Calculated properties

CsHSb2MoO9 in P21/c, on the lattice of CsHP2MoO9; r2SCAN; average nearest-neighbor distance ⟨dNN⟩: 1.783 angstrom; avg. NN distance at the Sb site (4 neighbors): 1.931 angstrom
plutonium iodide (PuI3), 2D sheet; PBEsol; average nearest-neighbor distance ⟨dNN⟩: 3.115 angstrom; out-of-plane distance between the outermost atoms: 4.839 angstrom; unit-cell parameter a: 4.145 angstrom; cell parameter along the b axis: 9.732 angstrom; mean distance between the I site and its first-shell neighbors: 3.505 angstrom
ZnPb4S3Se2 in I4/mmm; PET-OMAD-S (machine-learned potential); ΔHf: -0.48 eV per atom
Fe5BiSe4 in Immm; HSE06 (remark: not the ground state); largest single-site spin moment (m_max): 3.667 μ_B
LaAlB2O6 in R-3; MACE-MPA-0 (machine-learned potential); lowest zone-center optical phonon frequency (negative if imaginary): 84.77 cm^-1
ordered BiSe1.75S0.25 in Cm, -0.8% uniaxial strain along [010]; r2SCAN+D3(BJ); V/N: 27.3 Å3/atom
perovskite-type Mn4C in Pm-3m; MN15-L (remark: doubtful); magnetic moment: 0.95 Bohr magnetons per atom
titanium niobium telluride (Ti2NbTe4) in C2/m, +2.25% biaxial strain in the (001) plane; PBEsol; magnetic moment: 0.12 Bohr magnetons per atom
potassium gallium selenide (KGaSe2) in I-42d; HSE06; density ρ: 3.770 g/cc; average nearest-neighbor distance ⟨dNN⟩: 2.631 angstrom; unit-cell parameter a: 7.249 angstrom; avg. NN distance at the Ga site (4 neighbors): 2.418 angstrom
Pb2Sn2HgS5 in Cm, +1% biaxial strain in the (001) plane; HSE06; unit-cell parameter a: 7.434 angstrom; cell parameter along the b axis: 4.249 angstrom; unit-cell edge length c: 16.67 angstrom; density ρ: 6.390 g/cc; average nearest-neighbor distance ⟨dNN⟩: 2.639 angstrom; shortest S–neighbor distance in the first coordination shell: 2.368 angstrom
Al5N2P2Sb in I-4m2; HSE06 (remark: doubtful: it includes the strain energy of another functional's geometry); ΔHf: -0.57 eV per atom
Hg4ZnS4Se in R3m; Stillinger-Weber (force field); V/N: 24.7 Å3/atom
Ta3W3Mo2 in Immm, -1.2% uniaxial strain along [001]; PET-OMat-S (machine-learned potential); energy relative to the unstrained structure: 1.748 meV atom⁻¹; stress along the uniaxial loading direction (positive for tension): -2.773 GPa
Zn2SiO4 in I-42d, -2% uniaxial strain along [001]; rigid-ion Morse (force field); energy relative to the unstrained structure: 1.040 meV atom⁻¹; stress along the uniaxial loading direction (positive for tension): -1.492 GPa
potassium yttrium sulfide (KYS2) in R-3m, on the lattice of KLaS2; r2SCAN; c13: 9.55 GPa; c33: 48.09 GPa; c44: 18.69 GPa; ν (Hill average): 0.170; polycrystalline P-wave velocity: 4.580 km s⁻¹; vt (polycrystal): 2.889 km s⁻¹
C2N2S2Se in Pnma, at 1 GPa; HSE06+D3(BJ); calculated Eg^dir: 3.471 eV; directionally averaged hole effective mass (harmonic mean): 1.815 mₑ